Calculated properties

Crystal  Space group  Case  Functional  Remark  Result  experiment
ZrNi2Si2  I4/mmm  Zn substituting for Ni, 1 in 10  mBEEF  doubtful: it includes the strain energy of another functional's geometry  substitution energy 1.29 eV  -
Mg1 Se2 Te1 Zn2  Imm2  bismuth dopant on a magnesium site, site fraction 1/5  PBEsol  -  net spin magnetic moment per cell 1 μB; largest local spin magnetic moment μ_spin 0.262 μB  -
Fe1 Pt2  I4/mmm  -  MS-B86bl  -  magnetic moment per atom 1.24 μB per atom  -
Ag5 Cu3  P4/mmm  lead dopant on a silver site (site 2 of 3), site fraction 1/20  LDA  doubtful  density of states within about 0.4 eV of the Fermi energy 0.308 states/eV per atom  -
Ca1 Cl1 In1 O2  C2/m  -  MACE-MPA-0+D3(BJ) (machine-learned potential)  without LO-TO splitting  highest-frequency Γ mode without LO–TO splitting 559 cm⁻¹  -
Mg3 Pb4 Se7  C2/m  -  r²SCAN  -  hole effective mass m_h* harmonically averaged over directions 0.350 m₀  -
Ru6Pt  C2/m  (100) surface, 4.4 Å film  HSE06  -  work function φ 4.69 eV  -
Bi1 Cs6 Sb1 Te6  R3m  -  HSE06  -  calculated VBM–CBM gap 1.82 eV  -
O8 Sr6 Ta1  Fm-3m  calcium dopant on a strontium site, site fraction 1/12  HSE06  -  substitution energy -0.15 eV  -
Ba8 Pd2 Pt3  C2/m  -  PET-OMAD-S (machine-learned potential)  -  atomic volume 38.9 A^3/atom  -
Ca1 In1 N1 Y2  P4/mmm  -  r²SCAN+SOC  -  density of states within about 0.4 eV of the Fermi energy 0.220 states/eV per atom  -
Ti2Ir2CoCuAl2  P-4m2  neutral Cu-on-Al antisite, 32-atom cell  PBEsol  -  density of states within about 0.4 eV of the Fermi energy 0.575 states/eV per atom; spin polarization P close to the Fermi level 18.27 %; net spin magnetic moment per cell 3.856 μB; largest local spin magnetic moment μ_spin 0.950 μB  -
Cu2 Ge1 Te4 Zn1  I-42m  -  r²SCAN  -  lattice parameter a 6.027 angstrom; unit-cell parameter c 11.98 angstrom; volumetric mass density 5.919 g/cm^3; mean NN distance 2.580 angstrom; mean Te–neighbor distance (4 nearest neighbors) 2.605 angstrom  a = 5.954 Å (reported as stannite, Cu/Zn disorder likely, X-ray diffraction), density = 6.067 g/cm³ (stannite, 300 K, X-ray)
Ga1 Ru1 Sc1 Zr1  P4mm  cadmium dopant on a scandium site, site fraction 1/8  BEEF-vdW  -  density of states within about 0.4 eV of the Fermi energy 0.438 states/eV per atom  -
Au  Im-3m  cobalt on a lattice site, site fraction 1/32  PBEsol  -  lattice parameter a 3.234 angstrom; avg. dopant–NN distance (8 neighbors) 2.722 angstrom; ΔV_atom/V_atom -0.927 %  -
Al5 Co6 Nb1(010) slab  Cmmm  d_slab = 6.1 Å  r²SCAN  -  density of states within about 0.2 eV of the Fermi energy 0.352 states/eV per atom; spin polarization P close to the Fermi level 2.93 %  -